amorphous InGaZnO4 (cooled at 3 K/ps), O atom (bonded to 2 In and 2 Zn; 3.64 Å from the defect) at interstitial H (charge -1; as a hydroxyl; nearest metals Zn at 2.3 Å, Zn at 2.5 Å, In at 2.6 Å, In at 2.6 Å and Ga at 3.0 Å); LAK on r2SCAN geometries (remark: such values missed their lab check; a learned potential made the glass; it may ionize in a larger cell; metals trap two of the electrons, and in HSE06 such forms are almost never as stable as charge +1); quadrupole coupling C_Q of ¹⁷O: 1.43 MHz
F-terminated Si(100)-(2×1) (one F per dimer atom), one impact of a neutral 25 eV Ar atom, incident along the normal, on a line that passes 1.31 Å from Si 2.5 Å below the top and 0.63 Å from Si 3.9 Å below the top, slab at 0 K, depths below the host's highest atom, negative above it; r2SCAN molecular dynamics (remark: one trajectory, not a mean); kinetic energy of the projectile (at 524.6 fs): 0.02 eV
the reaction chain-C6* → CCCC* + C2* on Si-terminated NbSi2(10-12), chain-C6: a chain of bare carbon atoms; rev-vdW-DF2; C-C distance in the transition state (breaking bond): 2.07 Å; magnitude of the transition state's imaginary frequency (rigid slab): 447 cm-1; net Bader charge on the adsorbate in the transition state: -5.38 e; zero-point correction to the forward barrier: -0.09 eV
amorphous SiO2 with 4.1 OH per nm², reaction O-H* + HfCpCl3 → O-HfCl3* + CpH (HfCpCl3 = trichloro(cyclopentadienyl)hafnium) at a full inhibitor layer of (dimethylamino)trimethylsilane (bound by SiMe3(NMe2) + H* → SiC3H9* + C2H7N; 2.8 per nm²), 1.45 nm² cell, gas at 10 Pa; transition-state theory on optB88-vdW//r2SCAN+rVV10 (remark: not checked against measurements; a higher saddle may lie on the way; one patch of a glass that a learned potential made; the slab has a lower form; with estimated vibrations); log10 of the rate constant of the reaction from the adsorbed state in s⁻¹ (250 °C): -15.3
Si_Mo point defect in suspended monolayer MoSi2N4; dielectric-dependent range-separated hybrid r2SCAN (remark: such values missed their lab check); transition level above valence band (-1/-2): 2.18 eV; transition level below conduction band (-1/-2): 0.67 eV; transition level relative to the vacuum level (-1/-2): -3.84 eV
pristine TiN (100) facet, Ta atom (bonded to 5 Cl, and to N of the surface) of intact adsorbed TaCl5, coverage 0.86 per nm²; PBEsol ΔSCF on r2SCAN+rVV10 geometries (remark: not checked against measurements; less sure for a transition metal in a compound); core-level Ta 4f7/2 binding-energy shift (relative to Ta bonded to 5 Cl in gaseous TaCl5, after adding the adsorbate-free surface's work function): -6.32 eV
Ti(OiPr)4 adsorbed on bare NiSi(010), in the setting Pnma, whose b is the shortest axis, coverage 0.44 per nm², intact; r2SCAN+rVV10 (remark: partly dissociated, with a bond stretched by over 18%; the thin slab distorts; the surface is metastable, as it has a lower form); net Bader charge on the adsorbate: -0.72 e; work function change on adsorption: -1.24 eV
wurtzite ZnO [P63mc], Cu on Zn's site next to N on O's site, charge +2, spin 1, about Cs symmetry, nucleus: O with 4 Zn at 1.92 to 2.02 Å, 3.93 Å from the atom with the most spin; r2SCAN on HSE06 geometries; quadrupole coupling eQVzz/h of ¹⁷O: -0.52 MHz; net spin on the atom (in its Voronoi cell): 0.001 electrons
a rearranged form of amorphous HfO2 with F, after adsorbing 1.7 HF per nm², 1.20 nm² cell; r2SCAN+rVV10 (remark: a rebuilt layer, which a real surface needn't reach; from a provisional projection; one patch of a glass that a learned potential made); mean H-O ICOHP (added H bonded to 1 O): -8.99 eV; mean H-O bond order ICOBI (added H bonded to 1 O): 0.74
gas-phase dissociation C6H5I → C6H4I (SMILES Ic1[c]cccc1) + H, parent molecule: iodobenzene; ωB97M-V//ωB97X-D3(BJ) (remark: not checked against measurements); bond dissociation energy at 0 K: 4.85 eV
free-standing ZrO2 slab (parent phase: polar orthorhombic Pca21, orientation: (001), cation layers: 6), polar axis c, at -1.5% biaxial strain, with 1 × (OH⁻ added on the positive face and H⁺ added on the negative face) per 26 Å² cell; r2SCAN+rVV10 (remark: not checked against measurements); effective coordination number in cation layer 1 (counted from the polarization's positive face): 5.5; effective coordination number in cation layer 2 (counted from the polarization's positive face): 6.8; effective coordination number in cation layer 3 (counted from the polarization's positive face): 6.8; effective coordination number in cation layer 4 (counted from the polarization's positive face): 6.8; effective coordination number in cation layer 5 (counted from the polarization's positive face): 6.7; effective coordination number in cation layer 6 (counted from the polarization's positive face): 5.8
corundum (Al2O3), Al-site Gd (Gd_Al); DD-RSH-CAM (remark: a charge may not be stable; the carriers may be the host's own); zero phonon line (electron capture at charge +1): 8.18 eV; relaxation energy (electron capture at charge +1): 2.00 eV; mean phonon energy (electron capture at charge +1): 78 meV; lower bound on the Huang Rhys factor (electron capture at charge +1): 25.8; classical barrier to nonradiative capture (electron capture at charge +1): 4.78 eV; emission peak if radiative (electron capture at charge +1): 6.18 eV